formula & space group & case & method & remark & result \\
\hline
rocksalt-structured AlN with 4.17% of its cation sites taken by Zn and 2.08% by Ta & - & 0 GPa, Al$_{45}$Zn$_2$TaN$_{48}$ quasirandom supercell, single configuration & HSE06 on r2SCAN+rVV10 geometries & this method missed its lab check & theoretical band gap (counting any defect levels) 3.2 eV \\
elementary step *Al(CH$_3$CH(CH$_2$)CH$_3$)I → *Al(CH$_3$CH(CH$_2$)CH$_3$) + *I on the Al termination of Al$_3$Ta(110) & - & - & optB88-vdW//rev-vdW-DF2 & the same calculation in rev-vdW-DF2 missed its lab check; no saddle was found on the path & energy of the proposed path's top above the adsorbed reactant 0.35 eV \\
gaseous AlFCl⁻ & - & singlet, anion of: chlorofluoroaluminium & ωB97X-D3(BJ) & - & zero-point energy 0.074 eV \\
gaseous NiI & - & name: nickel monoiodide & binary-encounter-Bethe (BEB) theory on Hartree-Fock orbitals with an ωB97M-V threshold & not checked against measurements; its ionization threshold is unsure; Hartree-Fock's electronic state may differ from DFT's & peak total electron-impact ionization cross section 8.63 Å²; electron energy at the peak of the ionization cross section 56 eV \\
clean a-InGaZnO$_4$ slab & - & surface Zn atom (bonded to 3 O, and to F of the adsorbate; 1.7 Å below the adsorbate-free surface's top heavy atom) beside intact adsorbed SiF4, areal coverage of 0.86 per square nanometer & PBEsol ΔSCF on r2SCAN+rVV10 geometries & its lab check passed, but had no case like this; one small patch, and a learned potential made the glass; its calibration, in a metal, may not carry over & core-level Zn 2p3/2 binding energy (from the vacuum level of the adsorbate-free surface, calibrated to one measured line) 1027.79 eV \\
Si–O bond cleavage in the low-k organosilicate cluster model Si(CH$_3$)(OH)$_2$–OSiH$_3$ by HF with HCl in aqueous solution & - & reactants plus 3 explicit H2O, preformed etchant complex conc. 1 M, associative mechanism, alt. to lowest path found & PBE0-D3(BJ)/SMD//B3LYP-D4 & this method missed its lab check & Gibbs energy barrier at 25 °C (largest rise from the reactants or any minimum reached first) 64.7 kJ/mol \\
a-HfO$_2$ slab with 6.7 surface OH per nm² & - & reaction [C4H9S]* + Hf(NEtMe)4 → NEtMe* + [C4H9S]Hf(NEtMe)3 (Hf(NEtMe)4 = tetrakis(ethylmethylamido)hafnium) at a full inhibitor layer of butanethiol (bound by BuSH + OH* → C4H9S* + H2O; 3.3 per nm²), supercell area 1.19 nm², p$_{gas}$ = 10 Pa & transition-state theory on ωB97M-V//r2SCAN+rVV10 & not checked against measurements; from a constrained structure, not a true saddle; one patch of a glass that a learned potential made; with estimated vibrations & log10 of the rate constant of the reaction from the adsorbed state in s⁻¹ (250 °C) 1.5 \\
the aqueous reaction HF + Hf(OH)3(OAl(OH)2(H2O)) → Al(OH)3(H2O) + HfF(OH)3 & - & undissociated molecules at 1 mol/L in pure water, no explicit solvent & r2SCAN-D4/SMD//B3LYP-D4 & checked against only a few measurements; the continuum hydrates HF too weakly & Gibbs energy of reaction at 25 °C -40.4 kJ/mol \\
shorted metal-ferroelectric-metal structure of Pca2_1 Hf$_{0.5}$Zr$_{0.5}$O$_2$(111) with Ru(0001) as top and bottom electrodes & - & 6 cation planes thick, ordered alloy, hcp Ru strained to fit the film, abrupt single-domain model, polarization counted from cubic fluorite, with 1 O added for each outermost cation at its top interface, at the bottom electrode & PBEsol with a finer k-mesh on r2SCAN+rVV10 geometries & the same calculation in r2SCAN+rVV10 missed its lab check; includes any change in the interface's bonding & change in the electron barrier on polarization switching (pointing away from the electrode minus toward it) -0.16 eV \\
Ni single atom on freestanding 1H-MoS$_2$ (monolayer) with a 21.8° tilt grain boundary of 5-7 dislocation cores and Mo-Mo bonds & - & - & r2SCAN+rVV10 & not checked against measurements; assumes that the spin changes freely; leaving the opening costs more & barrier to pass through the sheet from where it lands 0.97 eV \\
a-SiO$_2$ on monolayer MoS$_2$ & - & S atom (bonded to 1 O at 1.57 Å and 3 Mo at 2.36 to 2.38 Å; 1.6 Å from the defect's centre; 1.2 Å into the monolayer MoS2 from the interface) at an O dangling bond (backed by one Si) (charge +1; 0.3 Å into the amorphous SiO2 from the interface) in a stack & HSE06 ΔSCF on HSE06+D3(BJ) geometries & atoms' shifts narrowly missed their lab check; one small model of the interface; atoms move off their sites & core-level S 2p binding-energy shift (relative to the same atom without the defect) 3.33 eV \\
GaEt3 adsorbed on Ru(0001), with a quarter layer of O in hcp hollows (2×2) & - & associative (non-dissociative) adsorption at 0.99 nm⁻² & r2SCAN+rVV10 & not checked against measurements; at best metastable, as a reacted form is lower in r2SCAN+rVV10 & adsorption energy (negative if bound) -2.08 eV \\
gas-phase reaction BMe(OMe)2 → BMe(OMe) + OMe & - & - & ωB97M-V//PBE0-D3(BJ) & not checked against measurements & bond dissociation enthalpy at 298 K 560.9 kJ/mol; Gibbs energy of reaction at 298 K and 1 bar 507 kJ/mol; Gibbs energy of reaction at 500 K and 1 bar 470 kJ/mol; Gibbs energy of reaction at 700 K and 1 bar 433 kJ/mol \\
calcium disilicide (CaSi$_2$) & R-3m & v$_{\mathrm{Si}}$ defect, Si 6c site with nearest-neighbor Si at 2.38 Å & r2SCAN + defect scattering theory & not checked against measurements & residual resistivity in the dilute limit (averaged over directions) 88.1 μΩ cm per at.%; residual resistivity in the dilute limit (along a) 67.6 μΩ cm per at.%; residual resistivity in the dilute limit (along c) 129 μΩ cm per at.% \\
fluorinated α-Al2O3(0001), with 10.2 F per nm² & - & reaction Al(NMe2)2* + F* → Al vacancy + AlF(NMe2)2(g) at a top Al atom (originally bonded to 3 F and 3 O), in a rebuilt form of the surface, 1.37 nm² cell & ωB97M-V//r2SCAN+rVV10 & not checked against measurements; the starting site has a lower form; the surface has many rebuilt forms, and lower ones may exist & desorption energy of the etch product 6.13 eV \\
ZrO$_2$:(Al,Ta) in the polar Pca2₁ phase, on 6.25% and 6.25% of cation sites respectively & - & at zero stress, single quasirandom Zr$_{28}$Al$_2$Ta$_2$O$_{64}$ supercell without domain walls, tensor axes: 1 long axis, 3 along P (P = 0 in fluorite) & r2SCAN & not checked against measurements & elastic constant C11 280 GPa; elastic constant C22 374 GPa; elastic constant C33 378 GPa; elastic constant C23 124 GPa; elastic constant C13 76 GPa; elastic constant C12 104 GPa \\